Computed values

HSE06+D3(BJ) gives In₃Al₃S₂Te₄ in No. 8 a calculated bandgap energy of 1.91 eV.